Calculated properties

With ωB97M-V//r2SCAN+rVV10, we obtain for the reaction O-H* + VO(OiPr)3 → O-V(OH)(OiPr)3* (addition across a double bond) on SiO2(101) surface (α-cristobalite) bearing 4.9 OH/nm² as single silanols (1.63 nm² cell) (remark: not checked against measurements) an activation energy with respect to the adsorbed reactant of 1.30 eV, a transition-state energy relative to the separated reactants of 0.04 eV, an Ea,rev of 0.47 eV and an overall kinetic barrier (largest cumulative energy climb between any state and a later one) of 1.30 eV.
Calculations on bond cleavage in CH3CH2I* to yield CH2CH2I* and H* on Ru(0001) with an acetylacetonate adlayer of 2.5 ligands nm⁻² (1.59 nm² cell, acac: acetylacetonate) with r2SCAN+rVV10//rev-vdW-DF2 (remark: the same calculation in rev-vdW-DF2 missed its lab check on clean surfaces' barriers; the barrier may be too high, as the path starts above the reactants' lowest state) yield an Ea from the adsorbed reactant of 2.19 eV and a saddle-point energy with respect to the gaseous reactant of 0.50 eV.
Calculations on interstitial N near the interface of HfO2/SiO2 on Si(001) (model 2) (0.3 Å into the amorphous SiO2 from interface 3, the second interface of SiO2 with HfO2, bonded to 1 Hf + 1 O + 1 Si at charge 0, bonded to 1 O + 2 Si at charge -1) with DFT (r2SCAN) (remark: one site in one model; shallow levels aren't counted; its depth differs with its charge) yield a thermodynamically stable charge state across the entire band gap of Si of -1 e.
With DD-PBE0 on HSE06 geometries, we obtain for Ti replacing Si next to B replacing Si in β-silicon nitride (charge 0, spin 1/2, about Cs symmetry, nucleus: Si with 4 N at 1.73 to 1.74 Å, 3.36 Å from the atom with the most spin, mean of 2 alike) a net spin within the atom's Voronoi cell of 0.000 electrons.
Calculations on the reaction Ir(EtCp)(chd)(g) + 3/4 O2(g) → Ir(s) + cyclo[C(CHCH3)CHCHCHCH](g) + C6H6(g) + 3/2 H2O(g) (chd: 1,3-cyclohexadiene) with RPBE//rev-vdW-DF2 (remark: this method missed its lab check, putting depositions too far uphill) yield a ZPE-uncorrected reaction energy (electronic energies only) of -3.38 eV, a Gibbs reaction energy at 200 °C, all gases at 1 bar each of -4.89 eV, a Gibbs reaction energy at 300 °C, all gases at 1 bar each of -5.18 eV and a Gibbs reaction energy at 400 °C, all gases at 1 bar each of -5.47 eV.
Calculations on an ordered monolayer of the carboxylic acid C5H10O2 (R-COOH → RCOO* + ½ H2, R = butyl) on (0001) face of bare rhenium (3.81 molecules per nm², 1 per cell) with optB88-vdW on rev-vdW-DF2 geometries (remark: this kind of calculation missed its lab check; such changes were mostly too negative; noisy by about 0.05 eV) yield a work function shift ΔΦ on coating of -1.36 eV.
With HSE06-D3(BJ)//r2SCAN+rVV10, we obtain for the reaction AlEt3 → AlEt2* + Et* (dissociative adsorption) on bare Si(100), with buckled dimers (p(2×2)) (1.18 nm² cell) (remark: its k-points omit Γ, so the gap may be too wide) a theoretical thin-slab band gap with surface states for the starting surface of 0.80 eV, an E_HOMO (slab, vs. vacuum, before reaction) of -5.50 eV, a slab LUMO energy relative to vacuum before the reaction step of -4.70 eV and a theoretical thin-slab band gap including surface states with the products adsorbed of 1.00 eV.
Calculations on a Si atom (bonded to 3 H and N, and to Ti of the surface) of intact adsorbed SiH3(NiPr2) on bare C54-TiSi2(001) (coverage 0.64 per nm²) with r2SCAN on r2SCAN+rVV10 geometries (remark: the thin slab distorts; the surface is metastable, as it has a lower form; a bond of the surface opens) yield a ground-state q_Bader(Si) of 2.06 e, a Si Bader charge (core-hole state, incl. hole charge) of 1.25 e and a gain in QTAIM electron population of the adsorbate due to the core hole (exaggerates the charge transfer) of 0.92.
Calculations on S replacing O next to Mg replacing Hf in monoclinic hafnium oxide (charge +1, spin 1/2, on the O site with 3 Hf at a mean 2.08 Å, about C1 symmetry, nucleus: Mg with 6 O at 2.00 to 2.47 Å and 1 S at 2.43 Å, part of the defect, 2.43 Å from the atom with the most spin) with DD-PBE0 on HSE06 geometries (remark: this charge is never the stable one) yield a net spin within the atom's Voronoi cell of -0.001 electrons.
Calculations on H at an interstitial site next to Sc replacing Ga in wurtzite gallium nitride (space group #186) (charge -1, atom: Sc with 1 H at 1.86 Å and 4 N at 2.08 to 2.14 Å, part of the defect) with DFT (r2SCAN) yield a Sc Bader charge q (ground state) of 1.86 e.
With r2SCAN on HSE06 geometries, we obtain for Pt on Ti's site in tetragonal SrTiO3 (space group I4/mcm) (charge -1, spin 1/2, about C1 symmetry, nucleus: O with 1 Ti at 1.92 Å, 1 Pt at 2.00 Å and 4 Sr at 2.63 to 2.90 Å, 2.0 Å from the atom with the most spin) (remark: some of the distortion may be the host's own) a nuclear quadrupole coupling constant of ¹⁷O of -5.85 MHz and a net spin within the atom's Voronoi cell of 0.012 electrons.
Calculations on V migration by the interstitial mechanism in zinc-blende SiGe (space group F-43m) (an ordered alloy, path: the lowest for long-range travel, charge 0) with hybrid DFT (HSE06) (remark: a change of spin could lower the barrier; not checked against measurements) yield a migration energy ΔEm of 1.28 eV, an activation volume for migration (positive when the barrier increases with pressure) of 12.0 Å^3, a dE_m/dε for in-plane biaxial strain, (001) plane (ε > 0 in tension, min. over orientations) of -94 meV/%, a maximum ∂Em/∂ε_biax over orientations, (001) plane, tensile strain positive of -72 meV/%, a min. dE_m/dε over orientations (uniaxial stress ∥ [110], tensile ε > 0) of -68 meV/% and a largest (most positive) strain coefficient of the migration energy among orientations, under uniaxial tension along [110] of -11 meV/%.
With r2SCAN on r2SCAN+rVV10 geometries, we obtain for one triplet O2 molecule in a-ZrO2 (at one cell's bottleneck, in a ring of 4 Zr and 4 O atoms, centred 1.43 Å from the nearest atom of the undisturbed glass, closest contact O to O 2.07 Å) (remark: not checked against measurements; a learned potential made the glass; the search can miss sites where the gas takes an electron or reacts; for the intact gas, which may also react with the glass; the gas is partly an ion, which semilocal DFT favours; some of the gas's spin passes to the glass; a lower path may be missing) an energy barrier for permeation from the gas phase to the highest saddle point on the most favourable path through the glass of 4.04 eV and a diffusion activation energy ED (maximum along the most favourable pathway through the glass, measured from the most stable site) of 3.01 eV.
Calculations on a single tungsten adatom on Cu(111) whose surface layer is a quarter Al with DFT (PBEsol) (remark: not checked against measurements; functionals disagree on its spin; the added element's arrangement is assumed) yield an Ea for hopping along the fast-diffusion direction of 0.292 eV and an adatom–surface atom exchange barrier, Eex of 0.641 eV.
With DFT (PBEsol), we obtain for (Be, Ti) co-doped layered hexagonal GaN with 4.17% Be and 4.17% Ti on the cation sites, layers held flat (stress-free, one quasi-random Ga44Be2Ti2N48 cell) (remark: not checked against measurements) a unit-cell parameter a of 3.290 Å and a lattice parameter c of 4.726 Å.
With r2SCAN+rVV10//rev-vdW-DF2, we obtain for the reaction WOI3* → WI3* + O* on W(110) (remark: this method puts whole depositions too far uphill; a bond is so stretched that an adsorbate may be little more than its pieces) a reaction energy relative to isolated adsorbed species, without coadsorbate interactions of -0.85 eV.